Ag8P (I4/mmm, No. 139) was studied in r²SCAN, where its CIELAB lightness L* equals 85, its CIELAB a* equals 4, its CIELAB yellow-blue coordinate b* equals 4 and its C* equals 5.

Within r²SCAN, Sc2HfIr3Ge3 (Amm2) is found to have a CIELAB lightness L* of 73, a CIELAB a* of 5, a CIELAB yellow-blue coordinate b* of 2 and a C* of 6.

Within r²SCAN, Zr2Ga (P63/mmc, No. 194) is found to have a CIELAB lightness L* of 76, a CIELAB a* of 0.00, a CIELAB yellow-blue coordinate b* of -3 and a C* of 3.

Within r2SCAN+rVV10, Ba3Pt4Sb4 (Immm, No. 71) is found to have a CIELAB lightness L* of 73, a CIELAB a* of 6, a CIELAB yellow-blue coordinate b* of 7 and a C* of 9.

YbSeO4 (Cmcm, No. 63) was studied in r²SCAN, where its CIELAB lightness L* equals 33, its CIELAB a* equals -1, its CIELAB yellow-blue coordinate b* equals -13 and its C* equals 13.

BaPt2SnAs (P21/m, No. 11) was studied in r²SCAN, where its CIELAB lightness L* equals 79, its CIELAB a* equals -1, its CIELAB yellow-blue coordinate b* equals 16 and its C* equals 16.

La2Ga3Al5 (P-4m2) was studied in r²SCAN, where its CIELAB lightness L* equals 81, its CIELAB a* equals 4, its CIELAB yellow-blue coordinate b* equals -1 and its C* equals 4.

Ca2AgGe2 (C2/m, No. 12) was studied in r²SCAN, where its CIELAB lightness L* equals 72, its CIELAB a* equals -2, its CIELAB yellow-blue coordinate b* equals -4 and its C* equals 5.